compound & symmetry & system & functional & remark & result \\
\hline
gas-phase dissociative ionization e⁻ + Hguan → (CH3)2NC(NH)NCH(CH3)2 + iPr⁺ + 2 e⁻ & - & parent molecule: N,N'-diisopropyl-N'',N''-dimethylguanidine & r2SCAN-D4//ωB97X-D3(BJ) & - & thermochemical reaction threshold ΔE(0 K) 10.31 eV \\
4H-SiC & - & defect pair of a titanium-for-silicon substitution and a carbon vacancy defect, on the hexagonal site of C and the quasi-cubic site of Si, net spin 1 μB at charge +1 and 0 μB at charge 0 & DD-r2SCAN & the spin is unsure; a lower electronic state was found; such values missed their lab check & PL FWHM (0 K, electron capture, initial charge +1) 0.38 eV; emission bandwidth at 0 K for hole capture by a center of charge 0 0.39 eV \\
one Mo atom on free-standing monolayer 1H-WSe2 with a vacancy of one W and three of its Se neighbours (cut from the upper face) & - & where it lands from above, in a periodic sheet of 77 atoms & HSE06+rVV10 on r2SCAN+rVV10 geometries & - & E_HOMO − E_vac (atom side) -5.35 eV; lowest unoccupied level relative to vacuum on the atom side -4.39 eV \\
Si-I & - & defect pair of a single vacancy and interstitial hydrogen, charge 0, spin 1/2, about Cs symmetry, nucleus: Si with 4 Si at 2.36 Å, 3.8 Å from the atom with the most spin & PBEsol on HSE06 geometries & the isotropic part lacks core polarization & isotropic hyperfine interaction with the ²⁹Si nucleus -22.4 MHz; silicon-29 dipolar hyperfine coupling constant (A∥ − A_iso)/2 -4.38 MHz \\
clean Pt(111) & - & dicarbonyl(methylcyclopentadienyl)(nitrosyl)molybdenum adsorbed, 1.07 nm² cell & r2SCAN+rVV10 & its electronic state is in doubt & shortest adsorbate–surface C–Pt distance (C of the adsorbate, Pt of the surface) 1.97 Å; shortest adsorbate–surface Mo–Pt distance (Mo of the adsorbate, Pt of the surface) 2.92 Å; maximum relative elongation of the molecule's Mo–C bonds on adsorption 9 %; net Bader charge of the adsorbed molecule 0.29 e \\
GaAs & P63mc & I3 (T2) stacking fault on (0001), repeated every 53 Å & TASK on r2SCAN geometries & not checked against measurements; a shift away from the gap comes only from the repetition & calculated decrease in band gap -0.002 eV; valence band maximum relative to that of the perfect crystal -0.008 eV; ΔEc relative to the perfect crystal (positive = higher in energy) -0.006 eV \\
neutral Xe atom interacting with a neutral Ta atom in vacuum & - & lowest electronic state found, head-on collision, by centre-of-mass energy & scalar-relativistic PBE0 & not checked against measurements; lacks spin-orbit coupling, which matters here & apsis of the collision at 1 eV 2.486 Å; apsis of the collision at 3 eV 2.209 Å; apsis of the collision at 10 eV 1.903 Å; apsis of the collision at 30 eV 1.611 Å; apsis of the collision at 100 eV 1.289 Å \\
reaction Pt(acac)2(g) + SiH3N(CH3)2(g) → PtSi(s) + 2 CH3C(O)CHCCH2(g) + CH3NCH2(g) + H2(g) + 2 H2O(g) & - & acac: acetylacetonate & CCSD(T) with measured sublimation enthalpies and rev-vdW-DF2's formation energy of the solid & - & ΔHr at 298 K 1.44 eV \\
atomic N adsorbed on fluorinated bixbyite In2O3(111), with 3.4 bridging F per nm² & - & coverage 0.56 per nm² & r2SCAN+rVV10 & the gap nearly closes, so it's sensitive to the cell and method; a bond of the surface opens & E_ads,nl (nonlocal dispersion part of the adsorption energy) -0.11 eV; ΔZPE_ads 0.10 eV; top harmonic vibrational wavenumber of the adsorbate 1474 cm-1 \\
gaseous BrNO & - & name: nitrosyl bromide & CCSD(T)//ωB97X-D3(BJ) & not checked against measurements & vertical IP 10.59 eV; adiabatic ionization energy (AIE) 9.92 eV; vertical electron affinity EA_v 1.23 eV; adiabatic EA with the anion optimized to a complex of weakly interacting fragments 2.30 eV \\
gaseous IrH(PF3)3 & - & name: hydridotris(trifluorophosphine)iridium & ωB97X-D3(BJ) & - & energy of zero-point vibrations 1.097 eV \\
amorphous In-Ga-Zn oxide (In:Ga:Zn = 2:1:3) & - & O atom (bonded to 1 In and 3 Zn; 3.77 Å from the defect) at interstitial H (charge -1; as a hydroxyl; nearest metals Zn at 2.5 Å, Zn at 2.6 Å, In at 2.7 Å, In at 2.9 Å and Zn at 2.9 Å) & r²SCAN & such values missed their lab check; a learned potential made the glass; it may ionize in a larger cell; metals trap two of the electrons, and in HSE06 such forms are almost never as stable as charge +1 & C_Q (e²qQ/h) of ¹⁷O 2.35 MHz; quadrupole asymmetry parameter η 0.25 \\
reaction NiCp(NO)* → Ni(cyclo[CCHCHCHCH])(NO)* + H* on Ni-terminated δ-Ni2Si(100) (axes b < a < c) & - & - & rev-vdW-DF2 & this method puts whole depositions too far uphill & ΔEr (each adsorbed species calculated separately) 0.84 eV \\
RuO4 on AlN(0001) terminated by a 3:1 mix of NH2 and NH3 on the top Al atoms & - & coverage 1.00 per nm², intact & r2SCAN+rVV10 & not checked against measurements; the gap nearly closes, so it's sensitive to the cell and method; the slab has an unscreened polarization field & adsorbate binding energy Eb (more negative = stronger binding) -0.50 eV \\
cubic zinc-blende Al0.75Sc0.25N with 4.17% of the cations substituted by B & - & stress-free, one quasi-random Al34Sc12B2N48 cell & GGA-PBEsol & not checked against measurements & a 4.463 Å \\
alpha-Al2O3 & R-3c & molybdenum-for-aluminum substitution, charge +3, no free-carrier scattering, 1e20 defects/cm³ & r2SCAN + T-matrix and Boltzmann transport & this method missed its lab check on dopants that give free carriers; the defect's scattering is probably a little low; may not be converged in the phonon mesh & lattice thermal conductivity perpendicular to the c axis at 300 K 25.9 W/m-K; c-axis lattice thermal conductivity κL at 300 K 26.8 W/m-K \\
amorphous InGaZnO4 (a-InGaZnO4) & - & O atom (neighbours Ga at 1.93 Å (which has 3 O), In at 2.18 Å (6 O), In at 2.18 Å (5 O), In at 2.23 Å (4 O); 2.77 Å from the defect) at an O vacancy holding one H (charge 0; as H on metal; the missing O was bonded to 2 In and 1 Ga; nearest metals Ga at 2.1 Å, Ga at 2.3 Å, In at 2.5 Å, In at 2.7 Å and In at 3.4 Å) & r²SCAN & a learned potential made the glass; it may ionize in a larger cell; this form is never the stable one in HSE06 & site-projected s spin magnetisation (PAW sphere) 0.009 electrons; atomic p spin population (PAW sphere) 0.034 electrons \\
α-AlF3(01-12), six-coordinated site & - & ligand transfer F* + SiCl4 → Cl* + SiFCl3, which hands Cl to a top Al atom (originally bonded to 6 F; already with 2 Cl in place of as many F), 1.92 nm² cell & HSE06-D3(BJ)//r2SCAN+rVV10 & not checked against measurements; other bonds change too; the ligand ends on another atom & energy of reaction between the separated reactants and the separated products 0.49 eV \\
free-standing HfO2 slab (parent phase: monoclinic P21/c, orientation: (110), cation layers: 8) & - & with 5 H2O taken up on each face per 38 Å² cell & r2SCAN+rVV10 & the same calculation in HSE06 missed its lab check; some molecules are loosely bound and turn easily; sensitive to the arrangement of H; the k-mesh can miss a band edge & ionisation energy from the bulk band edge (mean of both faces) 6.70 eV \\
two-quintuple-layer α-In2Se3 slab with stacking sequence AbBcA-BaCcB and both tetrahedral sides turned away from the van der Waals gap & - & at +4% biaxial strain, sites lettered from the bottom, anions in capitals & r2SCAN+rVV10 & not checked against measurements & interlayer separation measured between the facing planes of atoms 2.956 Å; potential step ΔV (upper minus lower vacuum) 13.4 mV; rigid-layer shear (C) mode frequency 14.0 cm-1; LB mode frequency (rigid-layer approximation) 22.2 cm-1; mean on-site electrostatic potential of the top layer with respect to that of the bottom layer 13.9 mV; interlayer electron transfer (bottom to top) -0.94 ×10¹² cm⁻² \\
O dangling bond (backed by one Si) with Cl in place of the O near the interface of SiO2 on Si(001) (model 3) & - & 5.4 Å into the amorphous SiO2 from interface 1 & HISS & one site in one model; not checked against measurements & passivation reaction energy (negative if exothermic) exchanging atoms with Cl2 molecules and O2 molecules (Fermi level at mid-gap of Si) -0.55 eV \\
H2O adsorbed on a free monolayer of MoS2 & - & coverage 0.72 per nm², intact & HSE06-D3//r2SCAN+rVV10 & not checked against measurements & adsorbate binding energy Eb (more negative = stronger binding) -0.16 eV \\
clean W(110) & - & 1,3-diisopropylimidazol-2-ylidene adsorbed, 1.13 nm² cell & transition-state theory on r2SCAN+rVV10 & - & Arrhenius activation energy of molecular desorption at 250 °C 4.07 eV; log10 of the frequency factor for molecular desorption in s⁻¹ at 250 °C 20.0; log10 k_des (k_des in s⁻¹) for desorption of the intact molecule at 150 °C -28.5; log10 k_des (k_des in s⁻¹) for desorption of the intact molecule at 250 °C -19.2; log10 k_des (k_des in s⁻¹) for desorption of the intact molecule at 350 °C -12.9; log10 k_des (k_des in s⁻¹) for desorption of the intact molecule at 450 °C -8.4 \\
ZnO & P63mc & (10-10) inversion domain boundary with the IDB* structure, under 3% tensile strain along the plane's normal, counting the work against that constant stress & PBEsol on r2SCAN geometries & not checked against measurements & fault energy per unit area 124 mJ/m² \\
zinc-blende GeSi & F-43m & Ag on Si's site & DD-RSH-CAM & less sure for a partly filled d or f shell; a charge may not be stable & double acceptor level (-1/-2) above Ev 0.97 eV; double acceptor level (-1/-2) below Ec 0.04 eV \\
Cs single atom on pristine 1T-phase HfS2 monolayer, free-standing & - & - & rev-vdW-DF2 on r2SCAN+rVV10 geometries & the same calculation in r2SCAN+rVV10 missed its lab check; may not be converged & transition-state energy for penetration relative to the free atom 5.09 eV \\
AlF adsorbed on the Mo (110) facet & - & - & detailed balance with unit sticking on r2SCAN+rVV10//rev-vdW-DF2 & the same calculation in rev-vdW-DF2 missed its lab check on binding energies & log₁₀ of the desorption rate coefficient in s⁻¹ at 200 °C -16.0; log₁₀ of the desorption rate coefficient in s⁻¹ at 300 °C -10.6; log₁₀ of the desorption rate coefficient in s⁻¹ at 400 °C -6.8 \\
SiCl4* dissociation into SiCl3* and Cl* on the Si-terminated (112) surface of tetragonal MoSi2 with 7.3 preadsorbed N atoms per nm² & - & 1.24 nm² cell & rev-vdW-DF2 & this method missed its lab check on clean surfaces' barriers; the surface itself rearranges; the layer rearranges into a lower form than its reference; the layer has a lower arrangement that the search missed; may include a further rebuilding of the surface & reverse activation barrier from the separately adsorbed products 1.64 eV \\
α-cristobalite SiO2(101) with 4.9 Q3 silanols (single Si-OH) per nm² & - & reaction O-H* + Hf(OMe)4 → O-Hf(OMe)3* + MeOH (first ligand exchange), 1.63 nm² cell & rev-vdW-DF2//r2SCAN+rVV10 & not checked against measurements & pre-reaction adsorption energy, negative when bound -1.24 eV; E(separated products) − E(separated reactants) -1.00 eV; E_rxn with the gaseous product still adsorbed, relative to the separated reactants -1.79 eV; energy needed to release the adsorbed product into the gas phase 0.80 eV \\
zinc-blende GaP & - & phosphorus vacancy defect, charge +2, spin 1/2, about C3v symmetry & r2SCAN on HSE06 geometries & this charge is never the stable one & combined contribution of all gallium atoms to the net spin magnetisation 0.76 electrons; combined contribution of all phosphorus atoms to the net spin magnetisation 0.24 electrons \\
C & Fd-3m & perfect dislocation of pure screw character, Burgers vector 1/2⟨110⟩, line along ⟨110⟩, core structure: glide set, reconstructed with a double period, dipole array with cores 12 Å apart & r²SCAN & this method missed its lab check; the lowest structure's cores lie off even spacing, which raises its energy a little & dislocation core energy difference from the r2SCAN lowest-energy core reconstruction 0.183 eV/Å \\
gas-phase reaction Co(Me-amd)2 → CoH(Me-amd) + CH3NC(CH3)NCH2 & - & Me-amd: N,N'-dimethylacetamidinate & ωB97M(2)//ωB97M-V & the same calculation in ωB97M-V missed its lab check on main-group barriers; the saddle lies below the separated products; a ground state's spin is unsure; a bond opens before this saddle, over an unknown barrier & ΔH‡_298 (single step) 163.8 kJ/mol \\